First-principles data

orthorhombic YSi (Cmcm, No. 63), vacancies created by randomly removing Si atoms, 12% Si-site defects, equivalent to 6.2 in every 100 lattice sites, spins initialized ferromagnetically, lattice vibrations neglected, direction-averaged by r²SCAN + Kubo-Greenwood on PBEsol geometries (remark: this functional tends to overestimate metals' moments; relaxed without spin) → residual resistivity ρ_↑ of the spin channel parallel to the initial magnetic moments 320 μΩ·cm, ρ<sub>0</sub>↓ (↓ = spin antiparallel to the starting moments) 290 μΩ·cm
Co2Si (Pnma), antisite disorder, long-range order parameter 0.51, where 1 is ordered and 0 random, begun with parallel moments, atoms at rest, averaged over directions by LDA + Kubo-Greenwood on PBEsol geometries (remark: not checked against measurements; may be somewhat high, as the method gives the perfect crystal a resistivity too; unreliable and perhaps mostly an artifact, as the method gives even the perfect crystal a sizable resistivity; the host has few or slow carriers, so it may be off severalfold; any ferromagnetism of this host is weak, and may not be real; a cell changed shape, which a film might not allow) → residual resistivity ρ_↑ of the spin channel parallel to the initial magnetic moments 240 μΩ·cm, ρ<sub>0</sub>↓ (↓ = spin antiparallel to the starting moments) 290 μΩ·cm
cubic CoSi (P2<sub>1</sub>3, No. 198), randomly located carbon interstitial defects (C_i), 3.1 defects per 100 lattice sites, initialized ferromagnetically, no phonons, orientationally averaged by r²SCAN + Kubo-Greenwood on PBEsol geometries (remark: not checked against measurements; unreliable and perhaps mostly an artifact, as the method gives even the perfect crystal a sizable resistivity; the host has few or slow carriers, so it may be off severalfold; the interstitials may not be on their most stable site; another site could change it twofold or more; this functional tends to overestimate metals' moments) → residual resistivity ρ_↑ of the spin channel parallel to the initial magnetic moments 840 μΩ·cm, ρ<sub>0</sub>↓ (↓ = spin antiparallel to the starting moments) 870 μΩ·cm